## the aqueous cleavage of the Si-H bond of SiF3-H by HF, 3 further explicit waters, etchant at 1 mol/L, associative path
ωB97M-V/C-PCM//B3LYP-D4 results
remark: this method missed its lab check; the change with temperature is unreliable
log₁₀(k<sub>TST</sub>/s⁻¹) per bond (80 °C, [etchant] = 1 M): 2.4